{"compound": "α-cristobalite SiO2(101) with 4.9 single silanols per nm²", "system": "surface O atom (bonded to H and Si, and to Al of the adsorbate; donating an H bond to O; 0.1 Å below the adsorbate-free surface's top heavy atom) beside the adsorbed product of the step O-H* + AlCl3 → O-AlCl2* + HCl, coverage 0.61 per nm²", "method": "HSE06 ΔSCF on r2SCAN+rVV10 geometries", "remark": "its lab check passed, but had no case like this; the product may have lower forms", "EB(O 1s) (adsorbate-free surface E_vac = 0, calibrated to one experimental line) [eV]": 540.21, "XPS chemical shift of O 1s from the substrate component [eV]": 2.26}